First-principles data

Crystal, Symmetry, Case, Theory, Result
ZrHf₅Se₃, "R3, No. 146", -, MS-B86bl, density of states N(E) averaged over approximately EF ± 0.2 eV 0.331 states/eV per atom
GeTiS₂Te₂, "P3̄m1, No. 164", -, vdW-DF-C09, density of states N(E) averaged over approximately EF ± 0.2 eV 0.327 states/eV per atom
Mg₃CuO₄, "R3̄m, No. 166", -, r²SCAN, density of states N(E) averaged over approximately EF ± 0.2 eV 0.518 states/eV per atom; spin polarization near the Fermi level -100 %; largest single-site spin moment (m_max) 0.645 μ_B
Cu₄W, "I4/m, No. 87", in the WNi₄ lattice, r²SCAN, density of states N(E) averaged over approximately EF ± 0.2 eV 0.817 states/eV per atom; elastic stiffness coefficient c11 334.7 GPa; elastic stiffness coefficient c12 224.6 GPa; elastic stiffness coefficient c13 312.0 GPa; elastic stiffness coefficient c33 295.8 GPa; elastic stiffness coefficient c44 104.7 GPa
NiTi₃, "Pm3̄n, No. 223", -, r²SCAN, density of states N(E) averaged over approximately EF ± 0.2 eV 1.276 states/eV per atom
Cu₄MnS₅, "I4̄, No. 82", +2% (001) biaxial strain, r²SCAN, density of states N(E) averaged over approximately EF ± 0.2 eV 0.525 states/eV per atom; spin polarization near the Fermi level 32.40 %; largest single-site spin moment (m_max) 2.591 μ_B
Ga₄AlSb₃As₂, "R3m, No. 160", -, SCAN, density of states N(E) averaged over approximately EF ± 0.2 eV 0.029 states/eV per atom
Co₄WTa₅, "P4/mmm, No. 123", 3 GPa, HISS, density of states N(E) averaged over approximately EF ± 0.2 eV 0.637 states/eV per atom
LiPd₂Sc, "Fm3̄m, No. 225", -, PBEsol, density of states N(E) averaged over approximately EF ± 0.2 eV 0.500 states/eV per atom; Fermi-surface average of vF 5.225 10⁵ m/s
TaS2, R-3m, +2% uniaxial strain along [0001], MS-PBEl, density of states N(E) averaged over approximately EF ± 0.2 eV 0.495 states/eV per atom
AuCu2S2, I4/mmm, on the lattice of AuAg2S2, vdW-DF, density of states N(E) averaged over approximately EF ± 0.2 eV 0.330 states/eV per atom
MgCu₂Au, "I4̄m2, No. 119", -, r2SCAN+SOC, density of states N(E) averaged over approximately EF ± 0.2 eV 0.294 states/eV per atom; Fermi-surface average of vF 10.81 10⁵ m/s
SmIr3B, Pm-3m, "+1.5% biaxial strain in the (001) plane, other dimensions held", r²SCAN, density of states N(E) averaged over approximately EF ± 0.2 eV 1.720 states/eV per atom; spin polarization near the Fermi level 68.63 %; largest single-site spin moment (m_max) 5.057 μ_B; strain energy per atom 10.83 meV per atom; avg. in-plane stress (+ = tension) 7.359 GPa
Mg4CoCu3, P4/mmm, -, HSE06, density of states N(E) averaged over approximately EF ± 0.2 eV 0.277 states/eV per atom; spin polarization near the Fermi level -15.82 %; largest single-site spin moment (m_max) 1.931 μ_B
B2 NiMn, Pm-3m, -, LDA, density of states N(E) averaged over approximately EF ± 0.2 eV 1.057 states/eV per atom; Fermi-surface average of vF 3.005 10⁵ m/s; spin polarization near the Fermi level -28.92 %; largest single-site spin moment (m_max) 3.140 μ_B
PtTi₃Si₄, "Pm, No. 6", -, WC, density of states N(E) averaged over approximately EF ± 0.2 eV 0.625 states/eV per atom
V3Cu, Cmmm, -, HSE06, density of states N(E) averaged over approximately EF ± 0.2 eV 0.651 states/eV per atom; Fermi-surface average of vF 4.601 10⁵ m/s
NiSe2, P63/mmc, -, OFR2, density of states N(E) averaged over approximately EF ± 0.2 eV 0.583 states/eV per atom
BiLuLa₃Sb₃, "Amm2, No. 38", +1.5% (001) biaxial strain, HSE06, density of states N(E) averaged over approximately EF ± 0.2 eV 0.070 states/eV per atom
TiCoAgAl, I-4m2, -, r²SCAN, density of states N(E) averaged over approximately EF ± 0.2 eV 0.853 states/eV per atom; Fermi-surface average of vF 2.446 10⁵ m/s
Au₃Ta, "I4/mmm, No. 139", -, r²SCAN, density of states N(E) averaged over approximately EF ± 0.2 eV 0.360 states/eV per atom; Fermi-surface average of vF 5.709 10⁵ m/s; isotropic shear modulus μ (Hill approximation) 51.98 GPa; isotropic Young's modulus in the Voigt–Reuss–Hill (VRH) scheme 143.5 GPa; elastic stiffness coefficient c11 254.6 GPa; elastic stiffness coefficient c12 151.6 GPa
CoPuC₂, "Amm2, No. 38", +2.25% (001) biaxial strain, r²SCAN, density of states N(E) averaged over approximately EF ± 0.2 eV 0.588 states/eV per atom; Fermi-surface average of vF 1.034 10⁵ m/s; spin polarization near the Fermi level 77.78 %; largest single-site spin moment (m_max) 4.631 μ_B; strain energy per atom 10.35 meV per atom; avg. in-plane stress (+ = tension) 5.824 GPa
InCu₂RhSc₄, "R3̄m, No. 166", 4 GPa, r²SCAN, density of states N(E) averaged over approximately EF ± 0.2 eV 0.590 states/eV per atom
GaIn₂Mg₃Ba₃, "P6̄2m, No. 189", -, TM, density of states N(E) averaged over approximately EF ± 0.2 eV 0.949 states/eV per atom